Computed values

When a Zn atom (bonded to 5 O; to 4 O without the defect; 3.90 Å from the defect) at interstitial H (charge -1; as a hydroxyl; nearest metals Zn at 2.4 Å, Zn at 2.6 Å, In at 2.8 Å, In at 2.8 Å and In at 2.9 Å) in InGaZnO₄ with an amorphous structure is calculated with HSE06 on r2SCAN geometries (remark: such values missed their lab check; a learned potential made the glass; it may ionize in a larger cell; metals trap two of the electrons, and in HSE06 such forms are almost never as stable as charge +1), the quadrupole coupling C_Q of ⁶⁷Zn is -21.4 MHz.